DFT results

Compound, Space group, Case, Theory, Remark, Isotropic ²⁹Si hyperfine coupling a [MHz], Axial ²⁹Si hyperfine coupling b (A∥ = a + 2b) [MHz]
diamond cubic Si, Fd-3m, "Pt on Si's site, charge +1, spin 1/2, about C3v symmetry, nucleus: Si with 4 Si at 2.35 to 2.37 Å, 6.04 Å from the atom with the most spin, mean of 3 alike", DD-PBE0 on HSE06 geometries, the isotropic part lacks core polarization, -21.6, -5.03
quartz (silica), P3221, "point defect B_Si, charge 0, spin 1/2, about C1 symmetry, nucleus: Si with 4 O at 1.60 to 1.66 Å, 1.66 Å from the atom with the most spin", r2SCAN on HSE06 geometries, the isotropic part lacks core polarization, 41.4, -0.75